| crystal | symmetry | case | theory | remark | result |
|---|---|---|---|---|---|
| LaLuAl2O6 | #155 | - | revPBE | doubtful | hole effective mass mh* harmonically averaged over directions 0.955 m_0 |
| GeSi5C6 | P3m1 | - | DFT (PBEsol) | - | formation energy per atom -0.16 eV per atom |
| ordered Sn0.125Si0.875C | #160 | biaxially strained by -1% in the (0001) plane | DFT (PBE) | doubtful: the gap is so narrow that the bands may be inverted | hole effective mass mh* harmonically averaged over directions 0.618 m_0 |
| TiSiO4 | #65 | [100] axis strained uniaxially by -2.25% | RPBE | - | volume per atom 9.5 Å³ per atom |